DFT results

At the r2SCAN level, Nb [Im-3m] (in shear on (110) along [1-11], other stresses relaxed) (remark: this method missed its lab check; the structure may change to another form before the highest stress) shows an ideal shear strength (first peak of the true stress) of 6.78 GPa and a ratio of the ideal strength to the shear modulus of 0.285.